Computed values

r2SCAN with semicore states gives an In atom (bonded to 6 O at 2.06 to 2.49 Å) in InGaZnO$_4$ quenched into the amorphous state at 270 K ps⁻¹ (defect-free, quenched sample 5) (remark: such values missed their lab check, which had only other elements; a learned potential made the glass) a quadrupole coupling C_Q of ¹¹⁵In of -247 MHz.